Q: What does optB88-vdW give for the (11-20) ordered Ga0.8Al0.2As surface [R3m] (4.1 Å thick layer)?
A: The ionization potential is 5.3 eV.